## WAs2 (tungsten arsenide) (space group C2/m, #12), Y_{W} defect, 1 in 12
r2SCAN+SOC results
average DOS within approximately ±0.4 eV of the Fermi level: 0.374 states/eV per atom

## ordered Ba0.5Sr2.5Mg2 (space group P4/mmm, #123)
r²SCAN results
average DOS within approximately ±0.4 eV of the Fermi level: 1.010 states/eV per atom